When Zr on Si's site next to a vacancy of O in alpha-quartz SiO2 [P3221] (net spin 1 μB at charge +1 and 0 μB at charge 0) is calculated with HISS + one-dimensional multiphonon theory with HSE06 coupling (remark: one charge is never the lowest (negative U); such values missed their lab check badly, and real capture can be far faster), the direct multiphonon hole capture cross-section at 300 K, charge state 0 is 3.1e-21 cm².

When Ir on Ga's site in zinc-blende GaAs [F-43m] (net spin 0 μB at charge +2 and 1 μB at charge +1) is calculated with HISS + one-dimensional multiphonon theory with HSE06 coupling (remark: such values missed their lab check badly, and real capture can be far faster), the direct multiphonon hole capture cross-section at 300 K, charge state +1 is 2e-15 cm².

We ran r2SCAN + one-dimensional multiphonon theory with HSE06 coupling on a substitutional Cl impurity at the C site neighboring a substitutional As impurity at the Si site in 4H-carborundum [P6₃mc, #186] (at the h site of Si and the k site of C, spin moment 1 μB in charge state +3 and 0 μB in charge state +2) (remark: the pair isn't bound at some charges; the repulsion is overstated; such values missed their lab check badly, and real capture can be far faster) and found that its direct multiphonon hole capture cross-section at 300 K, charge state +2 is 2.9e-21 cm².

We ran HSE06 + one-dimensional multiphonon theory on a vacant O site neighboring a substitutional Ba impurity at the Hf site in baddeleyite-type hafnium dioxide (on O bonded to 3 Hf at 2.08 Å on average, magnetization 0 μB per cell at charge -2 and 1 μB per cell at charge -3) (remark: such values missed their lab check badly, and real capture can be far faster) and found that its direct multiphonon electron capture cross-section at 300 K, charge state -2 is 1.8e-20 cm², its direct multiphonon electron capture cross-section at 150 K, charge state -2 is 8.5e-23 cm², its direct multiphonon electron capture cross-section at 450 K, charge state -2 is 2.3e-19 cm², its direct multiphonon electron capture coefficient at 300 K for the defect in charge state -2 is 1.7e-13 cm³/s and its apparent activation energy for thermally activated electron capture, from σ_n(T) near 300 K, capture at charge -2 is 0.18 eV.

When a substitutional Au impurity at the Ga site in CuAu-I ordered In₀.₅Ga₀.₅As (total magnetization (μB): 0 for q = 0, 1 for q = -1) is calculated with HISS + one-dimensional multiphonon theory with HSE06 coupling (remark: the spin is unsure; from an extrapolated curve; other routes probably dominate; depends on where the coupling is taken; such values missed their lab check badly, and real capture can be far faster), the direct multiphonon hole capture cross-section at 300 K, charge state -1 is 8.9e-20 cm².

We ran HISS + one-dimensional multiphonon theory with HSE06 coupling on a vacant N site neighboring a vacant Al site in aluminium nitride (M_tot = 1 μ_B at q = +1, M_tot = 0 μ_B at q = 0, metastable state at q = 0) (remark: from an extrapolated curve; such values missed their lab check badly, and real capture can be far faster) and found that its direct multiphonon hole capture cross-section at 300 K, charge state 0 is 2.2e-19 cm².

We ran HSE06 + one-dimensional multiphonon theory on Be on Ga's site in beta-Ga2O3 [C2/m] (on the Ga site with 4 O neighbours at a mean 1.84 Å, net spin 1 μB at charge 0 and 0 μB at charge -1) (remark: the carrier changes its orbital on the way; the host also self-traps holes; from an extrapolated curve; near or past the s-wave limit, so it only shows fast capture; such values missed their lab check badly, and real capture can be far faster) and found that its direct multiphonon hole capture cross-section at 300 K, charge state -1 is 2e-12 cm², its direct multiphonon hole capture cross-section at 150 K, charge state -1 is 4.6e-12 cm², its direct multiphonon hole capture cross-section at 450 K, charge state -1 is 1.2e-12 cm², its nonradiative hole capture coefficient at 300 K, direct multiphonon emission, for a centre initially in charge state -1 is 1.2e-05 cm³/s and its thermal activation energy of σ_p near 300 K, hole capture by the defect in charge state -1 is -0.03 eV.

We ran r2SCAN + one-dimensional multiphonon theory with HSE06 coupling on a vacant Zn site neighboring a Ga-on-Zn antisite defect in indium gallium zinc oxide [P2/m, #10] (ordered cation arrangement, net magnetization 1 μB (q = +2), 0 μB (q = +1)) (remark: one charge is never the lowest (negative U); from an extrapolated curve; other routes probably dominate; such values missed their lab check badly, and real capture can be far faster) and found that its direct multiphonon electron capture cross-section at 300 K, charge state +2 is 6.6e-15 cm².

We ran HISS + one-dimensional multiphonon theory with HSE06 coupling on a substitutional In impurity at the Al site in α-aluminium oxide [R-3c, #167] (total magnetization (μB): 1 for q = -1, 0 for q = -2) (remark: one charge is never the lowest (negative U); such values missed their lab check badly, and real capture can be far faster) and found that its direct multiphonon electron capture cross-section at 300 K, charge state -1 is 1.2e-15 cm².

We ran DD-r2SCAN + one-dimensional multiphonon theory with HSE06 coupling on a vacant Ti site in anatase (titanium(IV) oxide) (M_tot = 1 μ_B at q = -1, M_tot = 0 μ_B at q = -2, metastable state at q = -2) (remark: one charge is never the lowest (negative U); the host also self-traps holes; from an extrapolated curve; other routes probably dominate; such values missed their lab check badly, and real capture can be far faster) and found that its direct multiphonon hole capture cross-section at 300 K, charge state -2 is 2.3e-16 cm².

When a substitutional Zn impurity at the Y site in cubic yttrium(III) oxide (on Y bonded to 6 O at 2.28 Å on average, magnetization 1 μB per cell at charge 0 and 0 μB per cell at charge -1) is calculated with HSE06 + one-dimensional multiphonon theory (remark: the same atoms are lower as another defect; the carrier changes its orbital on the way; the host also self-traps holes; from an extrapolated curve; near or past the s-wave limit, so it only shows fast capture; such values missed their lab check badly, and real capture can be far faster), the direct multiphonon hole capture cross-section at 300 K, charge state -1 is 3.4e-14 cm², the direct multiphonon hole capture cross-section at 150 K, charge state -1 is 7.6e-14 cm², the direct multiphonon hole capture cross-section at 450 K, charge state -1 is 2e-14 cm², the nonradiative hole capture coefficient at 300 K, direct multiphonon emission, for a centre initially in charge state -1 is 2.3e-07 cm³/s and the thermal activation energy of σ_p near 300 K, hole capture by the defect in charge state -1 is -0.03 eV.

We ran DD-r2SCAN + one-dimensional multiphonon theory with HSE06 coupling on a substitutional Ga impurity at the Mg site in magnesium monoxide (total magnetization (μB): 1 for q = 0, 0 for q = -1) (remark: one charge is never the lowest (negative U); from an extrapolated curve; near or past the s-wave limit, so it only shows fast capture; such values missed their lab check badly, and real capture can be far faster) and found that its direct multiphonon electron capture cross-section at 300 K, charge state 0 is 1.5e-13 cm².

We ran HSE06 + one-dimensional multiphonon theory on a substitutional Hg impurity at the Ti site in tetragonal strontium titanium oxide [I4/mcm, #140] (M_tot = 1 μ_B at q = +1, M_tot = 0 μ_B at q = 0, metastable state at q = +1) (remark: one charge is never the lowest (negative U); depends on the cell's size; may include a distortion of the host itself; other routes probably dominate; such values missed their lab check badly, and real capture can be far faster) and found that its direct multiphonon electron capture cross-section at 300 K, charge state +1 is 1.3e-18 cm², its direct multiphonon electron capture cross-section at 150 K, charge state +1 is 3.8e-19 cm², its direct multiphonon electron capture cross-section at 450 K, charge state +1 is 4.2e-18 cm², its direct multiphonon electron capture coefficient at 300 K for the defect in charge state +1 is 1.4e-11 cm³/s and its apparent activation energy for thermally activated electron capture, from σ_n(T) near 300 K, capture at charge +1 is 0.07 eV.

We ran DD-r2SCAN + one-dimensional multiphonon theory with HSE06 coupling on a substitutional Rh impurity at the In site in bixbyite indium sesquioxide [Ia-3, #206] (on In bonded to 6 O at 2.18 Å on average, magnetization 1 μB per cell at charge +1 and 0 μB per cell at charge 0) (remark: other routes probably dominate; such values missed their lab check badly, and real capture can be far faster) and found that its direct multiphonon electron capture cross-section at 300 K, charge state +1 is 1.3e-18 cm².

We ran HISS + one-dimensional multiphonon theory with HSE06 coupling on Ca on Ga's site next to Cd on Ga's site in wurtzite GaN [P63mc] (net spin 1 μB at charge +1 and 0 μB at charge 0) (remark: the spin is unsure; may be a broken-symmetry spin state; near or past the s-wave limit, so it only shows fast capture; such values missed their lab check badly, and real capture can be far faster) and found that its direct multiphonon hole capture cross-section at 300 K, charge state 0 is 3.7e-14 cm².

When N on O's site in HfZrO4 [Pc] (on the O site with 2 Hf + 2 Zr neighbours at a mean 2.19 Å, net spin 0 μB at charge +7 and 1 μB at charge +6, in a metastable form at charge +6) is calculated with HSE06 + one-dimensional multiphonon theory (remark: it has rearranged away from the named sites; one charge is never the lowest (negative U); an unsure charge correction; a lower structure may be missing; from an extrapolated curve; near or past the s-wave limit, so it only shows fast capture; such values missed their lab check badly, and real capture can be far faster), the direct multiphonon electron capture cross-section at 300 K, charge state +7 is 1.5e-14 cm², the direct multiphonon electron capture cross-section at 150 K, charge state +7 is 1.2e-14 cm², the direct multiphonon electron capture cross-section at 450 K, charge state +7 is 2.4e-14 cm², the direct multiphonon electron capture coefficient at 300 K for the defect in charge state +7 is 1.3e-07 cm³/s and the apparent activation energy for thermally activated electron capture, from σ_n(T) near 300 K, capture at charge +7 is 0.02 eV.

When a vacant N site neighboring a substitutional Ti impurity at the Si site in beta-trisilicon tetranitride (N site type: 3 × Si at mean 1.73 Å, spin polarization 0 μB at q = +3 and 1 μB at q = +2, metastable minimum used for q = +2) is calculated with HSE06 + one-dimensional multiphonon theory (remark: it has rearranged away from the named sites; one charge is never the lowest (negative U); the repulsion is overstated; such values missed their lab check badly, and real capture can be far faster), the direct multiphonon hole capture cross-section at 300 K, charge state +2 is 2.8e-24 cm², the direct multiphonon hole capture cross-section at 450 K, charge state +2 is 3.4e-23 cm², the nonradiative hole capture coefficient at 300 K, direct multiphonon emission, for a centre initially in charge state +2 is 3.3e-17 cm³/s and the thermal activation energy of σ_p near 300 K, hole capture by the defect in charge state +2 is 0.17 eV.

We ran r2SCAN + one-dimensional multiphonon theory with HSE06 coupling on a substitutional Ti impurity at the B site in cubic boron monoarsenide (M_tot = 0 μ_B at q = +1, M_tot = 1 μ_B at q = 0, metastable state at q = +1) (remark: other routes probably dominate; such values missed their lab check badly, and real capture can be far faster) and found that its direct multiphonon hole capture cross-section at 300 K, charge state 0 is 2.4e-22 cm².

We ran DD-r2SCAN + one-dimensional multiphonon theory with HSE06 coupling on a substitutional Ni impurity at the Zr site in monoclinic zirconium oxide [P2₁/c, #14] (total magnetization (μB): 1 for q = +1, 2 for q = 0) (remark: the same atoms are lower as another defect; the carrier changes its orbital on the way; the host also self-traps holes; from an extrapolated curve; such values missed their lab check badly, and real capture can be far faster) and found that its direct multiphonon hole capture cross-section at 300 K, charge state 0 is 7.1e-16 cm².

We ran HSE06 + one-dimensional multiphonon theory on a substitutional Cl impurity at the O site in cuprite dicopper oxide (total magnetization (μB): 0 for q = +1, 1 for q = 0) (remark: it has rearranged away from the named sites; one charge is never the lowest (negative U); one vibration describes it poorly; such values missed their lab check badly, and real capture can be far faster) and found that its direct multiphonon hole capture cross-section at 300 K, charge state 0 is 5.8e-20 cm², its direct multiphonon hole capture cross-section at 150 K, charge state 0 is 1.5e-20 cm², its direct multiphonon hole capture cross-section at 450 K, charge state 0 is 1.9e-19 cm², its nonradiative hole capture coefficient at 300 K, direct multiphonon emission, for a centre initially in charge state 0 is 5e-13 cm³/s and its thermal activation energy of σ_p near 300 K, hole capture by the defect in charge state 0 is 0.07 eV.

We ran HSE06 + one-dimensional multiphonon theory on a substitutional Sn impurity at the La site in A-type lanthanum(III) oxide (total magnetization (μB): 1 for q = 0, 0 for q = -1) (remark: one charge is never the lowest (negative U); other routes probably dominate; such values missed their lab check badly, and real capture can be far faster) and found that its direct multiphonon electron capture cross-section at 300 K, charge state 0 is 1.1e-22 cm², its direct multiphonon electron capture cross-section at 150 K, charge state 0 is 1.7e-23 cm², its direct multiphonon electron capture cross-section at 450 K, charge state 0 is 6.3e-22 cm², its direct multiphonon electron capture coefficient at 300 K for the defect in charge state 0 is 1.3e-15 cm³/s and its apparent activation energy for thermally activated electron capture, from σ_n(T) near 300 K, capture at charge 0 is 0.10 eV.

We ran DD-r2SCAN + one-dimensional multiphonon theory with HSE06 coupling on Zn on Si's site next to Zn on Si's site in diamond cubic Si [Fd-3m] (net spin 2 μB at charge 0 and 1 μB at charge -1) (remark: the spin is unsure; from an extrapolated curve; other routes probably dominate; such values missed their lab check badly, and real capture can be far faster) and found that its direct multiphonon hole capture cross-section at 300 K, charge state -1 is 6.4e-17 cm².

We ran HSE06 + one-dimensional multiphonon theory on a substitutional Pt impurity at the Ga site in gallium monophosphide (total magnetization (μB): 1 for q = 0, 0 for q = -1) (remark: the spin is unsure; a lower electronic state was found; from an extrapolated curve; other routes probably dominate; such values missed their lab check badly, and real capture can be far faster) and found that its direct multiphonon hole capture cross-section at 300 K, charge state -1 is 6.8e-20 cm², its direct multiphonon hole capture cross-section at 150 K, charge state -1 is 2.1e-22 cm², its direct multiphonon hole capture cross-section at 450 K, charge state -1 is 2.3e-18 cm², its nonradiative hole capture coefficient at 300 K, direct multiphonon emission, for a centre initially in charge state -1 is 9.8e-13 cm³/s and its thermal activation energy of σ_p near 300 K, hole capture by the defect in charge state -1 is 0.23 eV.

When a substitutional Re impurity at the Sn site in rutile tin(IV) oxide [P4₂/mnm, #136] (total magnetization (μB): 1 for q = +2, 2 for q = +1) is calculated with DD-r2SCAN + one-dimensional multiphonon theory with HSE06 coupling (remark: depends on where the coupling is taken; such values missed their lab check badly, and real capture can be far faster), the direct multiphonon hole capture cross-section at 300 K, charge state +1 is 3.9e-22 cm².